At the DD-PBE0 on HSE06 geometries level, C on N's site next to C on N's site in wurtzite AlN (space group P63mc) (charge +1, spin 1/2, about Cs symmetry, nucleus: Al with 4 N at 1.88 to 1.90 Å, 4.92 Å from the atom with the most spin, mean of 2 alike) (remark: this charge is never the stable one; the isotropic part lacks core polarization) shows an isotropic hyperfine parameter a for ²⁷Al of 4.70 MHz and a b(²⁷Al) = (A_∥ − A_iso)/2 of 0.68 MHz.
According to PBEsol on HSE06 geometries, a nearest-neighbor H_i–Hf_Al pair in theta-Al2O3 (charge -1, spin 1/2, on the Al site with 6 O at a mean 1.93 Å, about Cs symmetry, nucleus: Al with 6 O at 1.86 to 2.06 Å, 3.13 Å from the atom with the most spin, mean of 2 alike) (remark: the isotropic part lacks core polarization) has an isotropic hyperfine parameter a for ²⁷Al of 30.0 MHz and a b(²⁷Al) = (A_∥ − A_iso)/2 of 0.95 MHz.